Simulation summary

Task: estimate the DFT (r2SCAN) result for tetragonal InRbS2 in I-4m2, no. 119.
Answer: theoretical density 3.975 g/cm3, mean nearest-neighbor separation 2.730 Å, lattice parameter along the a axis 3.928 Å, lattice parameter c 14.32 Å and average nearest-neighbor distance at the 8-coordinate Rb site 3.453 Å

Task: estimate the DFT (r2SCAN) result for PbHg7SSe7 in P3m1.
Answer: theoretical density 7.544 g/cm3, mean nearest-neighbor separation 2.669 Å, lattice parameter along the a axis 4.361 Å, lattice parameter c 29.36 Å and average nearest-neighbor distance at the 4-coordinate Pb site 2.955 Å

Q: What does DFT (r2SCAN) give for FrRbTiCl6 in F-43m?
A: The theoretical density is 3.459 g/cm3, the mean nearest-neighbor separation is 2.643 Å, the lattice parameter along the a axis is 10.30 Å and the average nearest-neighbor distance at the 12-coordinate Rb site is 3.648 Å.

Q: What does DFT (PBEsol) give for rhombohedral CuCeSeTe in R-3m, no. 166?
A: The theoretical density is 6.867 g/cm3, the mean nearest-neighbor separation is 2.735 Å, the lattice parameter along the a axis is 4.578 Å, the lattice parameter c is 32.79 Å and the average nearest-neighbor distance at the 10-coordinate Ce site is 3.142 Å.

Experiment gives La2Se3 (I-43d) a density of 6.32 g/cm³.
Task: estimate the hybrid DFT (HSE06) result for La2Se3 in R-3c.
Answer: theoretical density 5.112 g/cm3, mean nearest-neighbor separation 2.980 Å, lattice parameter along the a axis 7.620 Å, lattice parameter c 19.95 Å and average nearest-neighbor distance at the 4-coordinate Se site 3.014 Å

Task: estimate the hybrid DFT (HSE06) result for monoclinic Hg3Zn3Se2S4 in Cm, no. 8.
Answer: theoretical density 6.276 g/cm3, mean nearest-neighbor separation 2.426 Å, lattice parameter along the a axis 15.09 Å, lattice parameter b 4.059 Å, lattice parameter c 9.714 Å and angle β between the conventional lattice vectors a and c 105.4 °

Q: What does DFT (PBEsol) give for monoclinic ZnCoSi in P2_1/m, no. 11?
A: The theoretical density is 6.342 g/cm3, the mean nearest-neighbor separation is 2.303 Å, the lattice parameter along the a axis is 4.515 Å, the lattice parameter b is 3.819 Å, the lattice parameter c is 4.905 Å and the angle β between the conventional lattice vectors a and c is 109.3 °.

Task: estimate the DFT (r2SCAN) result for monoclinic Ga6Co3Ru2Fe in C2/m, no. 12.
Answer: theoretical density 9.620 g/cm3, mean nearest-neighbor separation 2.489 Å, lattice parameter along the a axis 8.252 Å, lattice parameter b 5.784 Å, lattice parameter c 6.476 Å and angle β between the conventional lattice vectors a and c 107.7 °

Task: estimate the DFT (r2SCAN) result for TiHfAu in P4/nmm.
Answer: theoretical density 12.48 g/cm3, mean nearest-neighbor separation 2.797 Å, lattice parameter along the a axis 3.288 Å, lattice parameter c 10.42 Å and average nearest-neighbor distance at the 14-coordinate Hf site 3.226 Å

Task: estimate the DFT (r2SCAN) result for CsAuS2 in P4/mbm.
Answer: theoretical density 5.530 g/cm3, mean nearest-neighbor separation 2.678 Å, lattice parameter along the a axis 8.112 Å, lattice parameter c 3.595 Å and average nearest-neighbor distance at the 14-coordinate Cs site 3.749 Å

Q: What does DFT (r2SCAN) give for cubic V2CuO4 in Fd-3m, no. 227 (remark: not the ground state)?
A: The theoretical density is 5.284 g/cm3, the mean nearest-neighbor separation is 1.978 Å, the lattice parameter along the a axis is 8.324 Å and the average nearest-neighbor distance at the 4-coordinate Cu site is 1.975 Å.

Q: What does hybrid DFT (HSE06) give for orthorhombic Cd2BaO3 in Immm, no. 71?
A: The theoretical density is 7.301 g/cm3, the mean nearest-neighbor separation is 2.346 Å, the lattice parameter along the a axis is 3.456 Å, the lattice parameter b is 5.186 Å, the lattice parameter c is 10.41 Å and the average nearest-neighbor distance at the 6-coordinate Cd site is 2.442 Å.

Q: What does DFT (r2SCAN) give for monoclinic TaNaCs2Te3Se in Cm, no. 8?
A: The theoretical density is 4.705 g/cm3, the mean nearest-neighbor separation is 2.856 Å, the lattice parameter along the a axis is 7.772 Å, the lattice parameter b is 13.04 Å, the lattice parameter c is 7.534 Å and the angle β between the conventional lattice vectors a and c is 120.6 °.

Task: estimate the DFT (r2SCAN) result for monoclinic AuNaCs3I2Cl in Pm, no. 6.
Answer: theoretical density 3.862 g/cm3, mean nearest-neighbor separation 3.222 Å, lattice parameter along the a axis 8.702 Å, lattice parameter b 5.281 Å, lattice parameter c 8.859 Å and angle β between the conventional lattice vectors a and c 106.5 °

Task: estimate the hybrid DFT (HSE06) result for tetragonal HgLiAgSiS4 in I-4, no. 82.
Answer: theoretical density 4.541 g/cm3, mean nearest-neighbor separation 2.279 Å, lattice parameter along the a axis 5.516 Å, lattice parameter c 11.34 Å and average nearest-neighbor distance at the 4-coordinate S site 2.423 Å

Experiment gives ZnAgF3 (Pm-3m) a = 3.98 Å (cubic perovskite).
Task: estimate the DFT (r2SCAN) result for cubic perovskite ZnAgF3.
Answer: theoretical density 6.044 g/cm3, mean nearest-neighbor separation 2.157 Å, lattice parameter along the a axis 3.984 Å and average nearest-neighbor distance at the 12-coordinate Ag site 2.817 Å

Task: estimate the DFT (r2SCAN) result for monoclinic BiY2SbSe6 in Pm, no. 6.
Answer: theoretical density 6.006 g/cm3, mean nearest-neighbor separation 2.787 Å, lattice parameter along the a axis 7.802 Å, lattice parameter b 4.201 Å, lattice parameter c 8.300 Å and angle β between the conventional lattice vectors a and c 93.30 °

Task: estimate the DFT (r2SCAN) result for tetragonal V4NbZr3Ge4 in I4mm, no. 107.
Answer: theoretical density 7.248 g/cm3, mean nearest-neighbor separation 2.629 Å, lattice parameter along the a axis 5.203 Å, lattice parameter c 14.57 Å and average nearest-neighbor distance at the 5-coordinate Nb site 2.745 Å

Task: estimate the DFT (r2SCAN) result for CdHgS2 in P-4m2.
Answer: theoretical density 6.068 g/cm3, mean nearest-neighbor separation 2.553 Å, mean Cd–neighbor distance (4 nearest neighbors) 2.548 Å and mean Hg–neighbor distance (4 nearest neighbors) 2.571 Å

As measured, IrS2 (Pnma) has a density of 8.43 g/cm³ (298 K).
Task: estimate the DFT (r2SCAN) result for IrS2 in P42/mnm.
Answer: theoretical density 8.073 g/cm3, mean nearest-neighbor separation 2.328 Å, lattice parameter along the a axis 5.348 Å, lattice parameter c 3.688 Å and average nearest-neighbor distance at the 3-coordinate S site 2.341 Å

Q: What does DFT (r2SCAN) give for rhombohedral Ga2Mg6Ca3Sr in R3m, no. 160?
A: The theoretical density is 2.582 g/cm3, the mean nearest-neighbor separation is 3.185 Å, the lattice parameter along the a axis is 6.068 Å, the lattice parameter c is 29.84 Å, the mean Ca–neighbor distance (16 nearest neighbors) is 3.596 Å and the mean Sr–neighbor distance (16 nearest neighbors) is 3.621 Å.

Task: estimate the DFT (r2SCAN) result for orthorhombic Sn3ZrO8 in Pmmm, no. 47.
Answer: theoretical density 6.468 g/cm3, mean nearest-neighbor separation 2.068 Å, lattice parameter along the a axis 3.209 Å, lattice parameter b 6.767 Å, lattice parameter c 6.802 Å and average nearest-neighbor distance at the 6-coordinate Zr site 2.089 Å

Q: What does r²SCAN+rVV10 give for hexagonal Hf3WSe8 in P-6m2, no. 187?
A: The theoretical density is 7.787 g/cm3, the mean nearest-neighbor separation is 2.645 Å, the lattice parameter along the a axis is 3.567 Å, the lattice parameter c is 26.15 Å and the average nearest-neighbor distance at the 3-coordinate Se site is 2.645 Å.

Task: estimate the DFT (r2SCAN) result for orthorhombic AgCuTi4 in Cmmm, no. 65.
Answer: theoretical density 6.206 g/cm3, mean nearest-neighbor separation 2.797 Å, lattice parameter along the a axis 4.150 Å, lattice parameter b 11.28 Å, lattice parameter c 4.150 Å and average nearest-neighbor distance at the 12-coordinate Cu site 2.846 Å

Q: What does DFT (r2SCAN) give for monoclinic Ca3SrCl4Br4 in Cm, no. 8?
A: The theoretical density is 3.135 g/cm3, the mean nearest-neighbor separation is 2.854 Å, the lattice parameter along the a axis is 11.46 Å, the lattice parameter b is 8.835 Å, the lattice parameter c is 7.806 Å and the angle β between the conventional lattice vectors a and c is 116.2 °.

Q: What does DFT (r2SCAN) give for BaPd2Sb in R-3m?
A: The theoretical density is 7.596 g/cm3, the mean nearest-neighbor separation is 2.846 Å, the lattice parameter along the a axis is 4.652 Å, the lattice parameter c is 16.51 Å and the average nearest-neighbor distance at the 14-coordinate Ba site is 3.620 Å.

Task: estimate the DFT (r2SCAN) result for Zn8AgAu in P2/m.
Answer: theoretical density 9.143 g/cm3, mean nearest-neighbor separation 2.645 Å, lattice parameter along the a axis 4.798 Å, lattice parameter b 2.880 Å, lattice parameter c 11.03 Å and angle β between the conventional lattice vectors a and c 99.52 °

Q: What does DFT (r2SCAN) give for orthorhombic Mo2Ti in Cmmm, no. 65?
A: The theoretical density is 8.485 g/cm3, the mean nearest-neighbor separation is 2.705 Å, the lattice parameter along the a axis is 4.468 Å, the lattice parameter b is 13.41 Å, the lattice parameter c is 3.133 Å and the average distance from the Mo site to the atoms in its nearest-neighbour shell is 2.786 Å.

Q: What does DFT (r2SCAN) give for triclinic SnInAu8Pd2 in P-1, no. 2?
A: The theoretical density is 15.81 g/cm3, the mean nearest-neighbor separation is 2.812 Å, the lattice parameter along the a axis is 5.248 Å, the lattice parameter b is 6.306 Å, the lattice parameter c is 7.055 Å and the mean In–neighbor distance (12 nearest neighbors) is 2.931 Å.

Task: estimate the DFT (r2SCAN) result for Mg2Zn3STe4 in R3m.
Answer: theoretical density 4.561 g/cm3, mean nearest-neighbor separation 2.587 Å, lattice parameter along the a axis 4.311 Å, lattice parameter c 53.43 Å and average nearest-neighbor distance at the 4-coordinate Mg site 2.740 Å

Q: What does DFT (r2SCAN) give for hexagonal AlScAg2O4 in P-6m2, no. 187 (2/2 SL)?
A: The theoretical density is 5.881 g/cm3, the mean nearest-neighbor separation is 2.041 Å, the lattice parameter along the a axis is 3.041 Å, the lattice parameter c is 24.79 Å, the mean Al–neighbor distance (6 nearest neighbors) is 1.979 Å and the mean Sc–neighbor distance (6 nearest neighbors) is 2.073 Å.

Q: What does DFT (r2SCAN) give for cubic Si3Sb4 in Fd-3m, no. 227?
A: The theoretical density is 5.178 g/cm3, the mean nearest-neighbor separation is 2.651 Å, the lattice parameter along the a axis is 11.36 Å and the average nearest-neighbor distance at the 4-coordinate Sb site is 2.719 Å.